| Formula | Space group | Theory | Remark | Result |
|---|---|---|---|---|
| monoclinic InAlSSe | Pm | PBEsol+D3(BJ) | - | orientationally averaged effective hole mass (harmonic average) 0.447 mₑ |
| rhombohedral CdBeZn₂S₄ | R3m | DFT-LDA | - | orientationally averaged effective hole mass (harmonic average) 0.499 mₑ |
| triclinic MgIn₂SeS₂Te | P1 | TASK | doubtful | orientationally averaged effective hole mass (harmonic average) 0.517 mₑ |
| LiNb3O8 | C2/c | r2SCAN meta-GGA | - | orientationally averaged effective hole mass (harmonic average) 1.945 mₑ |
| rhombohedral SrLaAsS | R3m | vdW-DF-cx | - | orientationally averaged effective hole mass (harmonic average) 0.525 mₑ; G_Hill 38.31 GPa; Young's modulus E in the Hill approximation 94.59 GPa; c11 110.3 GPa; c12 30.72 GPa |
| monoclinic Ca₂SiF₈ | C2/m | PBEsol+D3 | doubtful | orientationally averaged effective hole mass (harmonic average) 3.123 mₑ |
| K2SrZn2S4 | C2/m | DFT (PBEsol) | - | orientationally averaged effective hole mass (harmonic average) 0.880 mₑ; G_Hill 14.39 GPa; Young's modulus E in the Hill approximation 36.15 GPa; Poisson's ratio (Voigt–Reuss–Hill average) 0.256; longitudinal wave speed c_L in a polycrystal 3.725 km/s |
| orthorhombic IrPS | Pmn2₁ | r2SCAN-L | - | orientationally averaged effective hole mass (harmonic average) 0.446 mₑ |